Compound & System & Theory & Remark & C_Q(¹⁷O) [MHz] & Quadrupolar asymmetry \\
\hline
low-density a-InGaZnO4 (ρ = 5.53 g/cm³) & O atom (bonded to 3 In; 3.74 Å from the defect) at interstitial H (charge -1; as a hydroxyl; nearest metals Zn at 2.3 Å, In at 2.5 Å, In at 2.6 Å, In at 3.0 Å and Ga at 3.5 Å) & r²SCAN & such values missed their lab check; a learned potential made the glass; metals trap two of the electrons, and in HSE06 such forms are almost never as stable as charge +1; includes a lasting rearrangement of the glass & 4.60 & 0.31 \\